Computed values

monoclinic As2Se3 (space group C2/m), +1.5% uniaxial strain along [100]
functional: r²SCAN+D3(BJ)
maximum distance from As to its first-shell neighbors: 2.851 Å
mean transverse strain ε_trans: -0.208 %